C₁₄H₁₂Cl₂O₂ (space group P-1, triclinic) by hybrid DFT (HSE06) -> calculated band gap 2.69 eV
LiBaPuO₃ (space group P2₁/m, monoclinic) by hybrid DFT (HSE06) -> calculated band gap 1.65 eV
Cu₃(P₂O₇)₂ (space group P-1, triclinic) by hybrid DFT (HSE06) -> calculated band gap 1.83 eV
ZnO (space group P6₃mc, hexagonal) by hybrid DFT (HSE06) -> calculated band gap 2.43 eV; vs experiment: ZnO (phase not stated): band gap = 3.4 eV (Zn-excess phosphor)
Zn4SeS3 (space group P-43m) by hybrid DFT (HSE06) -> calculated band gap 3.03 eV
CsRbCa₂P₂ (space group P4mm, tetragonal) by hybrid DFT (HSE06) -> calculated band gap 2.32 eV
C₁₆H₃₂In₂N₄ (space group P-1, triclinic) by hybrid DFT (HSE06) -> calculated band gap 5.14 eV
Ti₁₁O₁₈ (space group P1, triclinic) by hybrid DFT (HSE06) -> calculated band gap 1.45 eV
C₁₉H₁₆O₃ (space group P-1, triclinic) by hybrid DFT (HSE06) -> calculated band gap 2.35 eV
RbUTeSe (space group R3m, rhombohedral) by hybrid DFT (HSE06) -> calculated band gap 1.08 eV
LiGa₂NbO₆ (space group C2/c, monoclinic) by hybrid DFT (HSE06) -> calculated band gap 4.93 eV
RbNpH2Br8 (space group P-1) by hybrid DFT (HSE06) -> calculated band gap 1.81 eV
LiGaBr₄ (space group P2₁/c, monoclinic) by hybrid DFT (HSE06) -> calculated band gap 4.72 eV
Rb₂Pu₂TiS₆ (space group C2/m, monoclinic) by hybrid DFT (HSE06) -> calculated band gap 1.07 eV
Ti₃VN₄ (space group Cmmm, orthorhombic) by hybrid DFT (HSE06) -> calculated band gap 0.00 eV
Mg2RuGa (space group P63/mmc) by DFT (r2SCAN) -> calculated band gap 0.00 eV